Computed values

Sn2TeSe (P4/mmm, #123) | HSE (remark: doubtful: it includes the strain energy of another functional's geometry) | enthalpy of mixing ΔH_mix from the Fm-3m end members SnTe and SnSe: 21.91 meV/atom
Sn4Te3Se (Pm-3m, #221) | HISS (remark: doubtful: the cell and its end members may not have kept one structure) | enthalpy of mixing ΔH_mix from the Fm-3m end members SnTe and SnSe: 24.76 meV/atom